When TaMo2C3 (P63/mmc) is calculated with DFT-r2SCAN, the B_0 is 350 GPa.
When La5Au2Bi (I4/mcm) is calculated with r2SCAN+rVV10, the B_0 is 52 GPa.
We ran DFT-r2SCAN on the (001) surface of Nd2Ni2Sn (Immm) (no spin) and found that its surface formation energy is 1.07 J/m2.
We ran DFT-r2SCAN on Gd2Mn2O7 (Fd-3m) and found that its formation energy per atom is -2.87 eV per atom.
When Hg2Pd2O7 (Fd-3m) is calculated with DFT-r2SCAN, the formation energy per atom is -0.35 eV per atom.
When the (110) facet of Ce2ThO6 (Immm) is calculated with the study of adsorption in HSE06+D4 (starting from r2SCAN's structures), the HSE06-D4 adsorption energy of CO is -0.33 eV.
When CeHf3O8 (P-1) is calculated with DFT-r2SCAN, the shear modulus G is 68 GPa and the elastic modulus (E) is 173 GPa.
We ran r2SCAN+rVV10 on Ta2WO8 (Cmcm) and found that its total magnetic moment per atom is 0.00 μ_B/atom.